## LiPbI<sub>3</sub> (lithium lead iodide) (Pm-3m)
DFT-r2SCAN results
CBM effective mass: 0.18 m0

## SnGe3O8 (Immm)
DFT-PBE results
CBM effective mass: 0.21 m0

## BePdF6 (R-3), -1.2% biaxial strain in the (0001) plane
revPBE results
remark: doubtful
CBM effective mass: 3.46 m0

## PbSb<sub>2</sub>O<sub>6</sub> (lead metaantimonate) (P-31m)
DFT-PBE results
CBM effective mass: 0.41 m0